With ωB97M-V/SMD//B3LYP-D4, we obtain for the aqueous cleavage of the Si-Si bond of Si(OH)-Si at a corner of a ten-atom cage cut from silicon and capped with H, as on a (111) face (a cluster model of silicon) by OH⁻ (3 further explicit waters, etchant at 1 mol/L, direct path with no adduct) (remark: this method missed its lab check) a ΔG of the reactant complex vs. separated reactants (25 °C) of -18.5 kJ/mol, a free energy of the first transition state (Si–O bond formation, Si–Si bond breaking and hydrogen transfer) with respect to the isolated reactants at 25 °C of 62.0 kJ/mol, a ΔG(INT) relative to isolated reactants (bond cleaved, new group on central atom, T = 25 °C) of 1.0 kJ/mol, a Gibbs free energy change from the isolated reactants to the second transition state (hydrogen transfer) at 25 °C of 11.8 kJ/mol and a free energy of the product complex with respect to the isolated reactants at 25 °C of -82.8 kJ/mol. Calculations on Ga–As bond cleavage in GaCl₂(H₂O)-AsH₂ (a cluster model of GaAs) by HF in aqueous solution (3 additional explicit water molecules, 1 M etchant, pathway in which the metal first binds the incoming group) with r2SCAN-D4/SMD//B3LYP-D4 (remark: this method missed its lab check; includes the metal's uptake of water; the metal may hold too few waters) yield a ΔG of the reactant complex vs. separated reactants (25 °C) of 1.2 kJ/mol, a G(TS1) − G(separated reactants) for Ga–F bond formation with H transfer at 25 °C of 22.8 kJ/mol, a Gibbs free energy of the first intermediate (bond intact, new non-water ligand on the metal) relative to the separated reactants at 25 °C of -5.6 kJ/mol, a Gibbs free energy change from the isolated reactants to the second transition state (hydrogen transfer) at 25 °C of 33.4 kJ/mol, a relative free energy of the bond-intact second intermediate bearing a new non-aqua ligand on the metal (25 °C, sum of isolated reactants set to zero) of 5.8 kJ/mol and a free energy of the product complex with respect to the isolated reactants at 25 °C of -12.8 kJ/mol. Calculations on the aqueous cleavage of the Ti-O bond of Ti(OH)2F-OTi(OH)3 (a cluster model of TiO2) by acid hydrolysis with H3O⁺ (3 further explicit waters, etchant at 1 mol/L, hydrolysis) with LC-ωPBE-D3(BJ)/SMD//B3LYP-D4 (remark: this method missed its lab check; includes the metal's uptake of water; the metal may hold too few waters; forms with a further bridge, which can be much lower, were left out) yield a ΔG of the reactant complex vs. separated reactants (25 °C) of 2.9 kJ/mol, a ΔGTS relative to the free reactants for Ti–O bond scission at 25 °C of 35.4 kJ/mol and a free energy of the product complex with respect to the isolated reactants at 25 °C of 27.8 kJ/mol. With ωB97M-V/SMD//B3LYP-D4, we obtain for the B(OH)₂-OSi(OH)₃ + H₃PO₄ + H₃O⁺ reaction in water (B-O cleavage, borosilicate glass cluster model) (associative route in 1 M pre-associated etchant with 3 extra explicit solvent waters) (remark: this method missed its lab check) a ΔG of the reactant complex vs. separated reactants (25 °C) of 14.0 kJ/mol, a ΔG_TS1 relative to the sum of the isolated reactants (B–O bond making, T = 25 °C) of 45.8 kJ/mol, a Gibbs free energy of the first intermediate (adduct) relative to the separated reactants at 25 °C of 34.1 kJ/mol, a Gibbs free energy of the second intermediate (adduct) relative to the separated reactants at 25 °C of 54.9 kJ/mol and a free energy of the product complex with respect to the isolated reactants at 25 °C of 36.9 kJ/mol. With r2SCAN-D4/SMD//B3LYP-D4, we obtain for the aqueous cleavage of the Si-N bond of Si(NH2)3-N(SiH3)2 (a cluster model of silicon nitride) by HO2⁻ (keeping its O-O bond) (1 M etchant, 3 more waters treated explicitly, associative channel) (remark: this method missed its lab check) a ΔG of the reactant complex vs. separated reactants (25 °C) of 12.1 kJ/mol, a ΔG_TS1 relative to the sum of the isolated reactants (Si–O bond making, T = 25 °C) of 36.5 kJ/mol, a Gibbs free energy of the intermediate (adduct) relative to the separated reactants at 25 °C of 26.2 kJ/mol, a Gibbs free energy of TS2 (Si–N bond cleavage with H transfer) relative to the separated reactants at 25 °C of 59.1 kJ/mol and a free energy of the product complex with respect to the isolated reactants at 25 °C of -30.1 kJ/mol. Calculations on the aqueous cleavage of the Si-O bond of Si(OSiH3)3-OH (a cluster model of SiO2) by H3PO4 (3 further explicit waters, etchant at 1 mol/L, associative path) with PBE0-D3(BJ)/SMD//B3LYP-D4 (remark: this method missed its lab check) yield a ΔG of the reactant complex vs. separated reactants (25 °C) of 16.4 kJ/mol, a ΔG_TS1 relative to the sum of the isolated reactants (Si–O bond making, T = 25 °C) of 58.3 kJ/mol, a Gibbs free energy of the first intermediate (adduct) relative to the separated reactants at 25 °C of 51.6 kJ/mol, a Gibbs free energy change from the isolated reactants to the second transition state (hydrogen transfer) at 25 °C of 64.2 kJ/mol, a Gibbs free energy of the second intermediate (adduct) relative to the separated reactants at 25 °C of 57.1 kJ/mol and a free energy at 25 °C of the third activated complex (cleavage of the Si-O bond) with the separated reactants taken as zero of 61.1 kJ/mol. With DLPNO-CCSD(T)/CBS//B3LYP-D4 plus ωB97M-V/SMD solvation, we obtain for Si–N bond cleavage by HF together with H₃O⁺ in the silicon nitride cluster model SiF₃-NHSiH₃ in aqueous solution (associative route in 1 M pre-associated etchant with 3 extra explicit solvent waters) (remark: this method missed its lab check) a ΔG of the reactant complex vs. separated reactants (25 °C) of 28.0 kJ/mol, a Gibbs free energy of the first intermediate (adduct) relative to the separated reactants at 25 °C of 28.4 kJ/mol and a Gibbs free energy of the second intermediate (adduct) relative to the separated reactants at 25 °C of -29.9 kJ/mol. With LC-ωPBE-D3(BJ)/SMD//B3LYP-D4, we obtain for the reaction of the OH⁻ anion with NbO(OH)₂–ONbO(OH)₂ (model compound for Nb₂O₅) that cleaves the Nb–O linkage in water (with 3 extra water molecules treated explicitly, 1 mol L⁻¹ etchant, via hydrolysis) (remark: this method missed its lab check; includes the metal's uptake of water; the metal may hold too few waters; forms with a further bridge, which can be much lower, were left out) a ΔG of the reactant complex vs. separated reactants (25 °C) of -73.6 kJ/mol, a ΔGTS relative to the free reactants for Nb–O bond scission at 25 °C of -12.7 kJ/mol and a free energy of the product complex with respect to the isolated reactants at 25 °C of -16.9 kJ/mol.